Simulation summary

ErMgGa3 (space group Cmcm) was studied in r2SCAN (remark: 4f levels left out), where its theoretical band gap equals 0.00 eV.
Within r2SCAN, CsSb3Te2 (space group Cm) is found to have a volume of 37.8 Å³/atom.
lead bromoiodide (space group Pnma, no. 62) was studied in r2SCAN, where its electronic permittivity equals 6.77.
Within r2SCAN, Li3FeMoO5 (lithium iron molybdenum oxide) (space group P1) (remark: the magnetic order is undecided) is found to have a largest atomic moment of 3.84 μB, a magnetisation of 0.22 T and a lead of parallel spins over the best other order of -44 meV per magnetic atom.
Within r2SCAN, CaAl$_{2}$ThO$_{6}$ (space group P2$_{1}$/m, no. 11) is found to have a density of 6.67 g/cm³ and a cohesive energy of 6.78 eV/atom.
Within r2SCAN+rVV10, NaSbP$_{2}$S$_{6}$ (space group P2$_{1}$, no. 4) is found to have a theoretical band gap of 2.39 eV.
ZrGa (space group I4$_{1}$/amd, no. 141) was studied in isotropic Eliashberg theory in PBEsol, where its superconducting temperature by isotropic Eliashberg theory equals 0.0 K.
perovskite-type NdRh3B was studied in PBEsol, where its mean linear thermal expansion at 300 K in the full quasi-harmonic approximation by PBEsol equals 8.5 10⁻⁶/K, its share of the other modes' expansion at 300 K that stiffening modes cancel, by PBEsol equals 0.0 % and its absolute value of the mean linear thermal expansion at 300 K by PBEsol equals 8.1 10⁻⁶/K.